With PET-OMAD-S (machine-learned potential), we obtain for ordered Sc$_{0.5}$In$_{0.5}$N (space group Amm2) (remark: without LO-TO splitting) an ω$_{max}$(Γ) of 564 cm^-1.
With SG4, we obtain for SrIrZn2 (space group R3m) (-4.5% biaxial strain in the (0001) plane, other dimensions held) (remark: without LO-TO splitting) an ω$_{max}$(Γ) of 293 cm^-1.
Calculations on NaTaOCl$_4$ (space group C2) with rVV10 (remark: without LO-TO splitting) yield an ω$_{max}$(Γ) of 483 cm^-1.
Calculations on half-Heusler ZrPtPb with r²SCAN (remark: without LO-TO splitting) yield an ω$_{max}$(Γ) of 173 cm^-1.
With GGA-PBEsol, we obtain for Co$_3$Ga$_2$Ge (cobalt gallium germanide) (space group Cmmm) (+1.2% shear, axes [100] and [001]) (remark: without LO-TO splitting) an ω$_{max}$(Γ) of 267 cm^-1.
With GFN1-xTB (tight binding), we obtain for SnGe5 (space group Imm2) (remark: without LO-TO splitting) an ω$_{max}$(Γ) of 243 cm^-1.
Calculations on ordered In$_{0.5}$Al$_{0.5}$N (space group R$\bar{3}$m) ((0001)-plane biaxial strain: +3.6%) with r²SCAN (remark: without LO-TO splitting) yield an ω$_{max}$(Γ) of 590 cm^-1.
With PET-OMat-S (machine-learned potential), we obtain for the Ca-Au-In compound Ca$_2$AuIn$_3$ (space group Cm) (remark: without LO-TO splitting) an ω$_{max}$(Γ) of 179 cm^-1.
With HSE, we obtain for KLaPbF$_6$ (potassium lanthanum lead fluoride) (space group P3) (remark: without LO-TO splitting) an ω$_{max}$(Γ) of 390 cm^-1.
With HSE, we obtain for SrBa2PbTeSe3 (space group Pm) (remark: without LO-TO splitting) an ω$_{max}$(Γ) of 145 cm^-1.
With GGA-PBEsol, we obtain for cubic antiperovskite Ca$_3$GeO (at p = 4 GPa) (remark: without LO-TO splitting) an ω$_{max}$(Γ) of 390 cm^-1.
With EAM (force field), we obtain for MoTa2W3 (space group P-3m1) (remark: without LO-TO splitting) an ω$_{max}$(Γ) of 226 cm^-1.
With r²SCAN, we obtain for the Hg-Pt-Al compound HgPt$_3$Al$_8$ (space group Pm$\bar{3}$m) (remark: without LO-TO splitting) an ω$_{max}$(Γ) of 333 cm^-1.
With optB86b-vdW, we obtain for the Ta-Zn-Al compound TaZnAl$_2$ (space group I$\bar{4}$m2) (remark: without LO-TO splitting) an ω$_{max}$(Γ) of 360 cm^-1.
Calculations on ZrAl2Ga (space group I4/mmm) with HSEsol (remark: without LO-TO splitting) yield an ω$_{max}$(Γ) of 307 cm^-1.
Calculations on LaZrPd$_2$Ge$_2$ (lanthanum zirconium palladium germanide) (space group P$\bar{3}$m1) (at the lattice parameters of LaZrNi$_2$Ge$_2$) with SevenNet-0 (machine-learned potential) (remark: without LO-TO splitting) yield an ω$_{max}$(Γ) of 248 cm^-1.